{"compound": "cubic Ca3CdSe4", "space_group": "#215", "method": "r²SCAN+rVV10", "net magnetic moment [μB/atom]": 0.00}
{"compound": "orthorhombic FeCo2Si2", "space_group": "#51", "method": "r2SCAN meta-GGA", "remark": "the magnetic order is undecided", "net magnetic moment [μB/atom]": 0.00}
{"compound": "HP-Bi2O3", "space_group": "P31c", "method": "r²SCAN+rVV10", "net magnetic moment [μB/atom]": 0.00}
{"compound": "corundum-type titanium(III) oxide", "space_group": "#167", "method": "r²SCAN+rVV10", "net magnetic moment [μB/atom]": 0.00}
{"compound": "cubic Y3CdO", "space_group": "#221", "method": "r²SCAN+rVV10", "net magnetic moment [μB/atom]": 0.00}
{"compound": "Th3AsSe2", "space_group": "C2/c", "method": "r²SCAN+rVV10", "net magnetic moment [μB/atom]": 0.00}
{"compound": "L12 NbRh3", "method": "r2SCAN meta-GGA", "net magnetic moment [μB/atom]": 0.00}
{"compound": "tetragonal Cu3Ag4", "space_group": "#139", "method": "r²SCAN+rVV10", "net magnetic moment [μB/atom]": 0.00}
{"compound": "Na6WN4", "space_group": "P42/nmc", "method": "r2SCAN meta-GGA", "net magnetic moment [μB/atom]": 0.00}
{"compound": "In2S", "space_group": "R-3m", "method": "r²SCAN+rVV10", "net magnetic moment [μB/atom]": 0.00}
{"compound": "Ba3SrO4", "space_group": "R3m", "method": "r²SCAN0", "net magnetic moment [μB/atom]": 0.00}
{"compound": "monoclinic Sr2Mg(BO3)2", "space_group": "#12", "method": "r2SCAN meta-GGA", "net magnetic moment [μB/atom]": 0.00}